Simulation summary

Be3CdSe2Te2 in C2 by HSE06 hybrid DFT (remark: doubtful: it includes the strain energy of another functional's geometry) → ΔH_mix relative to Be2SeTe (I-42d) and Cd2SeTe (I-42d) 49.97 meV per atom